DFT results

PBE+D3(BJ) predicts that Hg2B [P42/mnm] (remark: doubtful: it includes the strain energy of another functional's geometry) has a ΔEf of 0.8 eV/atom.

optB88-vdW predicts that Ge2Ir3SiTi3 [P3, trigonal] has a ΔEf of -0.7 eV/atom.

PET-OMat-S (machine-learned potential) predicts that BiSb [Fm-3m] has a ΔEf of 0.1 eV/atom.

rev-vdW-DF2 predicts that GeO2Sn [Cm, monoclinic] has a ΔEf of -1.3 eV/atom.